Calculated properties

Compound & Space group & Case & Method & Remark & Result \\
\hline
ordered HfSe$_{1.75}$Te$_{0.25}$ & P3m1, No. 156 & V$_\text{Hf}$[0] (site 4 of 4), supercell size: 36 atoms, reference: pure elements & SevenNet-0 (machine-learned potential) & doubtful: it includes the strain energy of another functional's geometry & formation energy 6.04 eV \\
BeCd$_{3}$SeTe$_{3}$ & Cm, No. 8 & - & DFT-PBEsol & - & shear sound speed (polycrystalline) 1.709 km s⁻¹; Debye temperature from elastic wave velocities 185.3 K \\
Na$_{2}$Tl$_{3}$Br$_{5}$(110) & C2/m, No. 12 & slab thickness = 8.4 Å & DFT-PBEsol & - & electron affinity 2.50 eV \\
La$_{2}$RhPtZn$_{4}$ & Amm2, No. 38 & V$_\text{La}$[0] (13-fold site), supercell size: 32 atoms, reference: pure elements & DFT-HSE06 & doubtful: it includes the strain energy of another functional's geometry & formation energy 3.18 eV \\
Cd$_{2}$Hg$_{2}$Se$_{3}$Te & P3m1, No. 156 & H$_\text{i}$[0], supercell size: 32 atoms, reference: pure elements & DFT (LDA) & doubtful: it includes the strain energy of another functional's geometry & formation energy 0.72 eV \\
PbTi$_{2}$O$_{5}$ & Pmmn, No. 59 & - & B1WC & - & calculated widest DOS gap near the Fermi level E$_{F}$ 3.983 eV; calculated ε(lowest unoccupied) − ε(highest occupied) 3.983 eV \\
Na2SrSnCl6 & R3 & neutral Sr-on-Na antisite (site 1 of 2), 30-atom cell & OFR2 & - & total magnetization of the cell 1 μB; maximum site-projected spin moment 0.372 μB \\
ZrNbRu2 & P4/mmm & neutral Nb-on-Zr antisite, 32-atom cell, from the pure elements & r²SCAN+SOC & doubtful: it includes the strain energy of another functional's geometry & formation energy 1.00 eV \\
rock-salt ScSe & Fm-3m & Nb substituting for Sc, 1 in 16 & DFT-PBEsol & - & electronic DOS in a window of about ±0.4 eV centered on the Fermi energy 0.616 states/eV per atom \\
MnRh$_{2}$Pd$_{6}$ & C2/m, No. 12 & - & DFT-r2SCAN & not the ground state & cell length a 11.62 Å; lattice constant b 3.884 Å; c-axis length 6.146 Å; theoretical density 11.34 g cm⁻³; ⟨d$_{NN}$⟩ 2.699 Å; lattice parameter β (conventional cell) 108.2 ° \\
Pd$_{5}$Se$_{2}$(001) & C2/c, No. 15 & slab thickness = 10.9 Å & r²SCAN+SOC & - & calculated E$_{gap}$ 0.00 eV \\
anti-Th3P4-type Yb$_{4}$As$_{3}$ & - & Xe$_\text{i}$[0], As-rich case, periodic cell with 28 atoms & PET-OMat-S (machine-learned potential) & - & formation energy 7.68 eV \\
Sc$_{3}$Ni$_{8}$In & R3m, No. 160 & Ga$_\text{In}$, 1/4 substitution & r²SCAN+rVV10 & - & energy of substitution -0.08 eV \\
Li$_{2}$NbVSe$_{4}$ & P-6m2, No. 187 & Na$_\text{Li}$, 1/8 substitution & PBEsol+D3(BJ)-ATM & - & energy of substitution 0.65 eV \\
Rh3Al & I4/mmm & - & DFT (LDA) & - & electronic DOS in a window of about ±0.4 eV centered on the Fermi energy 0.886 states/eV per atom \\
YAgZrS$_{4}$ & Imma, No. 74 & Br$_\text{S}$ (next to 1 Ag, 2 Y and 1 Zr), 1/16 substitution & DFT-HSE06 & doubtful: it includes the strain energy of another functional's geometry & energy of substitution 0.34 eV \\
Li3Ca3Zn5Sn & Imm2 & - & AM05 & - & volume per atom 20.1 A^3/atom \\
AuAg & Pmma, No. 51 & - & AM05 & - & electronic DOS in a window of about ±0.2 eV centered on the Fermi energy 0.279 states/eV per atom; mean Fermi speed 11.89 10⁵ m/s \\
CsPbInCl$_{6}$ & P312, No. 149 & Au$_\text{Pb}$, 1/6 substitution & PBE0 & doubtful & calculated widest DOS gap near the Fermi level E$_{F}$ 2.641 eV \\
Ti$_{3}$AuAl$_{2}$(010) & Cmmm, No. 65 & slab thickness = 5.9 Å & DFT-r2SCAN & - & surface formation energy 1.94 J/m² \\
Mg$_{2}$Cd$_{3}$SeTe$_{4}$(11-20) & R3m, No. 160 & slab thickness = 9.0 Å & DFT (LDA) & - & electron affinity 4.04 eV \\
Li$_{6}$Ce$_{2}$BiAs$_{3}$ & Cm, No. 8 & - & DFT-PBEsol & - & magnetic moment per atom 0.16 Bohr magnetons per atom \\
Ag$_{9}$Cu$_{9}$Al$_{16}$In$_{2}$ & Cm, No. 8 & far configuration & TM & - & electronic DOS in a window of about ±0.4 eV centered on the Fermi energy 0.306 states/eV per atom \\
Mn$_{2}$FeGa & Fm-3m, No. 225 & - & DFT (LDA) & - & electronic DOS in a window of about ±0.2 eV centered on the Fermi energy 0.793 states/eV per atom; mean Fermi speed 1.928 10⁵ m/s; spin polarisation in the vicinity of the Fermi level 45.84 %; maximum site-projected spin moment 2.716 μB \\